Computed values

Calculations on hexagonal Y3In (P63/mmc, no. 194) with r2SCAN yield a surface energy of the lowest termination of the easiest face of 1.02 J/m².

With r2SCAN+rVV10, we obtain for UNi4Zn (F-43m) a surface energy of the lowest termination of the easiest face of 1.83 J/m².

Calculations on tetragonal La2BiN (P4/nmm, no. 129) with r2SCAN yield a surface energy of the lowest termination of the easiest face of 0.32 J/m² and a work function of the lowest termination of the easiest face of 3.58 eV.

With r2SCAN, we obtain for cubic TiMoTc2 (Fm-3m, no. 225) a surface energy of the lowest termination of the easiest face of 3.02 J/m² and a work function of the lowest termination of the easiest face of 4.51 eV.

With r2SCAN+rVV10, we obtain for TaFeSi (Pnma) a surface energy of the lowest termination of the easiest face of 2.94 J/m² and a work function of the lowest termination of the easiest face of 4.48 eV.

With r2SCAN+rVV10, we obtain for G-type La2Si2O7 a surface energy of the lowest termination of the easiest face of 0.97 J/m².

Calculations on trigonal Th2AsTe2 (P-3m1, no. 164) with r2SCAN+rVV10 yield a surface energy of the lowest termination of the easiest face of 0.14 J/m² and a work function of the lowest termination of the easiest face of 5.11 eV.

Calculations on NiSbS (P213) with r2SCAN+rVV10 yield a surface energy of the lowest termination of the easiest face of 0.73 J/m².

Calculations on rhombohedral LaZr4Se8 (R-3m, no. 166) with r2SCAN yield a surface energy of the lowest termination of the easiest face of 0.04 J/m² and a work function of the lowest termination of the easiest face of 5.01 eV.

Calculations on UPtSi (C2/m) with r2SCAN yield a surface energy of the lowest termination of the easiest face of 1.21 J/m² and a work function of the lowest termination of the easiest face of 3.17 eV.

Calculations on monoclinic Cu3InO6 (C2/m, no. 12) with r2SCAN yield a surface energy of the lowest termination of the easiest face of 0.34 J/m².

Calculations on cubic Sc6Sn2O (Fm-3m, no. 225) with r2SCAN yield a surface energy of the lowest termination of the easiest face of 0.92 J/m² and a work function of the lowest termination of the easiest face of 3.46 eV.

Calculations on trigonal Ti2NbO6 (P-31m, no. 162) with r2SCAN yield a surface energy of the lowest termination of the easiest face of 0.87 J/m².

Calculations on orthorhombic VMn2NiP2 (Pmc21, no. 26) with r2SCAN yield a surface energy of the lowest termination of the easiest face of 1.37 J/m² and a work function of the lowest termination of the easiest face of 4.33 eV.

With r2SCAN, we obtain for hexagonal Ti2PbC (P63/mmc, no. 194) a surface energy of the lowest termination of the easiest face of 0.69 J/m² and a work function of the lowest termination of the easiest face of 4.74 eV.

With r2SCAN, we obtain for rhombohedral Ga2Hf5N3 (R-3m, no. 166) a surface energy of the lowest termination of the easiest face of 1.69 J/m² and a work function of the lowest termination of the easiest face of 3.43 eV.

With r2SCAN, we obtain for Zr2SbP (P63/mmc) a surface energy of the lowest termination of the easiest face of 1.24 J/m² and a work function of the lowest termination of the easiest face of 4.20 eV.

With r2SCAN+rVV10, we obtain for Y5SnSe4 (I4/m) a surface energy of the lowest termination of the easiest face of 0.71 J/m² and a work function of the lowest termination of the easiest face of 2.97 eV.

With r2SCAN+rVV10, we obtain for Y3Fe2Ru4 (P-1) a surface energy of the lowest termination of the easiest face of 1.60 J/m² and a work function of the lowest termination of the easiest face of 3.32 eV.

With r2SCAN, we obtain for hexagonal InTi4N3 (P63/mmc, no. 194) a surface energy of the lowest termination of the easiest face of 1.84 J/m² and a work function of the lowest termination of the easiest face of 3.37 eV.

Calculations on orthorhombic Sr2Cd3 (Cmcm, no. 63) with r2SCAN yield a surface energy of the lowest termination of the easiest face of 0.42 J/m² and a work function of the lowest termination of the easiest face of 2.58 eV.

With r2SCAN+rVV10, we obtain for trigonal GeAs4Se4 (P-3m1, no. 164) a surface energy of the lowest termination of the easiest face of 0.27 J/m².

Calculations on orthorhombic LaNi (Cmcm, no. 63) with r2SCAN yield a surface energy of the lowest termination of the easiest face of 0.59 J/m² and a work function of the lowest termination of the easiest face of 2.32 eV.

With r2SCAN, we obtain for monoclinic YZr3N4 (C2/m, no. 12) a surface energy of the lowest termination of the easiest face of 1.48 J/m² and a work function of the lowest termination of the easiest face of 1.86 eV.

Calculations on hexagonal AlB2 (P6/mmm, no. 191) with r2SCAN+rVV10 yield a surface energy of the lowest termination of the easiest face of 1.32 J/m².

Calculations on tetragonal ZrNiBC (P4/nmm, no. 129) with r2SCAN yield a surface energy of the lowest termination of the easiest face of 1.90 J/m² and a work function of the lowest termination of the easiest face of 4.13 eV.

Calculations on orthorhombic SrLaCu4 (Pmmm, no. 47) with r2SCAN yield a surface energy of the lowest termination of the easiest face of 0.59 J/m² and a work function of the lowest termination of the easiest face of 2.52 eV.

With r2SCAN, we obtain for rhombohedral Li4LaP2 (R-3m, no. 166) a surface energy of the lowest termination of the easiest face of 0.57 J/m² and a work function of the lowest termination of the easiest face of 1.98 eV.

Calculations on orthorhombic ScNb3C4 (Cmmm, no. 65) with r2SCAN yield a surface energy of the lowest termination of the easiest face of 1.52 J/m² and a work function of the lowest termination of the easiest face of 3.53 eV.

With r2SCAN, we obtain for Ta2Nb3Mo2 (R-3m) a surface energy of the lowest termination of the easiest face of 2.37 J/m² and a work function of the lowest termination of the easiest face of 4.70 eV.

Calculations on ZrRuP (Pnma) with r2SCAN+rVV10 yield a surface energy of the lowest termination of the easiest face of 2.16 J/m².

Calculations on orthorhombic LaNi3B (Imma, no. 74) with r2SCAN yield a surface energy of the lowest termination of the easiest face of 1.03 J/m² and a work function of the lowest termination of the easiest face of 2.84 eV.